Cu at the Σ5 (001) twist grain boundary in fcc Rh, substituting for Rh, 1.38 solute atoms per nm²
functional: r²SCAN + Landauer transport
remark: this method missed its lab check on pure metals' clean boundaries; may not be converged
added area-specific resistance vs. the undoped boundary: 0.022 fΩ m²
RA: 0.421 fΩ m²
mean electron reflectivity: 50.0 %
specific Landauer conductance (per unit area): 1.190 ×10¹⁵ S/m²

Ni(CH3CH(CH3)NC(CH3)NC(CH3)CH3)(iPr-amd) adsorbed on Al/Ni-terminated NiAl(110), iPr-amd: N,N'-diisopropylacetamidinate
functional: rev-vdW-DF2
remark: some starts fell apart, so it may be short-lived
net adsorbate charge (Bader partitioning of the electron density): -2.09 e
adsorption-induced work function change at a coverage of one adsorbate per 1.64 nm²: -1.52 eV
ω<sub>max</sub> of the adsorbate (harmonic): 3107 cm-1

dissociation of adsorbed BHCl into adsorbed BCl and H on W(110)
functional: RPBE//rev-vdW-DF2
remark: not checked against measurements
ΔE<sub>r</sub> (each adsorbed species calculated separately): -0.31 eV

gas-phase dissociative ionization e⁻ + SiBr(OMe) → SiBr⁺ + OCH3 + 2 e⁻
functional: B2GP-PLYP-D3(BJ)//ωB97X-D3(BJ)
remark: not checked against measurements
0 K thermochemical threshold energy: 11.98 eV

gas-phase dissociation LaCp2⁺ → LaCp + Cp⁺
functional: ωB97M-V//ωB97X-D3(BJ)
remark: not checked against measurements; a ground state's spin is unsure; spin-contaminated
D(0 K): 8.04 eV

transition state for gas-phase addition of HCl to WOCl<sub>4</sub> to form W(OH)Cl<sub>5</sub>, S = 0 pathway
functional: ωB97X-D3(BJ)
unsigned imaginary frequency ν<sub>i</sub>: 1401 cm-1
Σq_Hirshfeld (atoms of reactant 1): -0.02 e

amorphous Al2O3 with 7.2 OH per nm², reaction HBpin → B(pin)* + H* (HBpin = pinacolborane), 1.11 nm² cell
functional: r²SCAN+rVV10
remark: this method missed its lab check on barriers; one patch of a glass that a learned potential made; the slab has a lower form
transition-state level, with the zero of energy at the separated reactants: -0.43 eV

Ge dangling bond backed by two Si and one Ge near the interface of SiO<sub>2</sub> on relaxed Si<sub>0.5</sub>Ge<sub>0.5</sub>(001), 0.9 Å from interface 1 on the Si<sub>0.5</sub>Ge<sub>0.5</sub> side
functional: TASK
remark: one site in one model; the same calculation in HSE06 failed its lab check on Si and SiC
U_eff (q = 0): 0.83 eV

gas-phase dissociative ionization e⁻ + B(allyl)Cl2 → BCl2 + allyl⁺ + 2 e⁻
functional: PBE0-D3(BJ)//ωB97X-D3(BJ)
remark: not checked against measurements
0 K thermochemical threshold energy: 11.83 eV

amorphous In-Ga oxide (In:Ga = 3:1), O atom (bonded to 2 In and 2 Ga; 2.67 Å from the defect) at interstitial H (charge -1; as H on metal; nearest metals In at 1.7 Å, Ga at 2.3 Å, In at 3.0 Å, Ga at 3.2 Å and Ga at 3.2 Å)
functional: r²SCAN
remark: not checked against measurements; a learned potential made the glass; the structure isn't a minimum in HSE06; usually not the lowest form at this charge; includes a lasting rearrangement of the glass; without the cell's charged background, about 0.2 eV higher per unit of positive charge; with the core hole its sign may differ
initial-state O 1s core-level shift (CLS) from the mean O binding energy in the defect-free film: 0.67 eV
initial-state O 1s core-level binding energy shift relative to the same atom in the defect-free structure: 0.01 eV

amorphous WO<sub>3</sub> slab model of tungsten native oxide with 4.1 OH/nm² relative to an amorphous SiO<sub>2</sub> slab with 4.1 OH/nm², initial uptake of (ethylcyclopentadienyl)(pyrrolyl)ruthenium with no inhibitor, p<sub>precursor</sub> = 10 Pa
functional: transition-state theory on HSE06-D3(BJ)//r²SCAN+rVV10 (no better than guessing on published processes)
remark: r2SCAN+rVV10 missed its lab check on sticking probabilities; first steps on ideal surfaces, not a film's selectivity; one patch of a glass that a learned potential made; the limits are for a further step that takes 1 s or no time; the slab has a lower form; this approach missed its lab check on selectivity; uptake on SiO2 is rough
lower limit of log10 of the uptake rate on oxidized W over that on SiO<sub>2</sub> at 150 °C: 0.0
lower limit of log10 of the uptake rate on oxidized W over that on SiO<sub>2</sub> at 250 °C: 0.0
upper end of the estimated range of log10 of the oxidized W to SiO<sub>2</sub> uptake rate ratio at 150 °C: 6.2
upper end of the estimated range of log10 of the oxidized W to SiO<sub>2</sub> uptake rate ratio at 250 °C: 5.1

Mg at the (10-12)[1-210] symmetric tilt grain boundary in hcp Ru, substitutional at Ru site, 2.92 solute atoms/nm²
functional: r²SCAN
minimum Mg-Ru internuclear distance: 2.62 angstrom
net Bader charge of the Mg solute atom: 1.61 e
change in grain boundary normal expansion with respect to the clean boundary: 0.09 angstrom